[PBEsol] Cu2CoCl4 (space group I-42m): energy of formation = -0.50 eV/atom
[PBEsol] Mg3Y3PtCoAl (space group P-6): energy of formation = -0.41 eV/atom
[PBEsol] Sc5Co (space group C2/m): energy of formation = -0.11 eV/atom
[PBEsol] CaSc2FeO6 (space group R-3): energy of formation = -2.72 eV/atom
[MACE-MPA-0 (machine-learned potential)] YBiO3 (space group P-3m1): energy of formation = -2.47 eV/atom
[r2SCAN] Hf5Ir (space group C2/m): energy of formation = -0.32 eV/atom
[PBEsol] Pb3Hg2ZnTe6 (space group Cm): energy of formation = -0.18 eV/atom
[r2SCAN] Ga2B2NP3 (space group P3m1): energy of formation = 0.13 eV/atom
[BEEF-vdW] Hf4Ni3Au (space group Pm): energy of formation = -0.44 eV/atom
[WC] Ni2GaS3 (space group Cm), Cm order (remark: doubtful: it includes the strain energy of another functional's geometry): energy of formation = -0.58 eV/atom
[SevenNet-0 (machine-learned potential)] ZrPdAuTl (space group F-43m): energy of formation = -0.36 eV/atom
[PET-OMAD-S (machine-learned potential)] Ti2Ru5 (space group R-3m): energy of formation = -0.01 eV/atom
[optPBE-vdW] Ti3NbC2N2 (space group R-3m): energy of formation = -1.35 eV/atom
[r²SCAN+rVV10] KCaSbBr2Cl4 (space group C2): energy of formation = -1.85 eV/atom
[LDA] Al2SbBi (space group P-4m2): energy of formation = -0.05 eV/atom
[SevenNet-l3i5 (machine-learned potential)] Cu2C2N2TeSe (space group P3m1): energy of formation = 0.26 eV/atom
[rSCAN] Sr2BaBN3 (space group P4/mmm) (remark: doubtful: it includes the strain energy of another functional's geometry): energy of formation = -1.05 eV/atom
[PET-OMAD-S (machine-learned potential)] AuZn2Ag (space group P4/mmm): energy of formation = -0.16 eV/atom
[SevenNet-0 (machine-learned potential)] Cs2BaIrO4 (space group I-4m2) (remark: not the ground state): energy of formation = -1.47 eV/atom
[vdW-DF2] Nb4SnC3 (space group P63/mmc) (remark: doubtful: it includes the strain energy of another functional's geometry): energy of formation = -0.42 eV/atom
[r2SCAN] Ti3GeN2 (space group P63/mmc): energy of formation = -1.53 eV/atom
[HSE06] Pd3WSe5 (space group R3) (remark: doubtful: it includes the strain energy of another functional's geometry): energy of formation = -0.05 eV/atom
[SOGGA] Hf6GeAs2 (space group P3) (remark: doubtful: it includes the strain energy of another functional's geometry): energy of formation = -0.80 eV/atom
[r2SCAN] CuIn6Sb2 (space group P-62m), P-62m atomic arrangement with 42% mixed pairs: energy of formation = 0.08 eV/atom